diamond(111), with one H on each top C atom, after replacing 9.1 H per nm² by Cl (0.88 nm² cell) was studied in r²SCAN+rVV10 (remark: from a provisional projection), where its mean ICOHP for Cl-C pairs where the added Cl binds to 1 C equals -7.19 eV and its ⟨ICOBI⟩(Cl–C), added Cl, CN_C = 1 equals 0.92.